Ga₂CrAlO₆ [R3]
functional: OFR2
volume: 9.4 Å³ per atom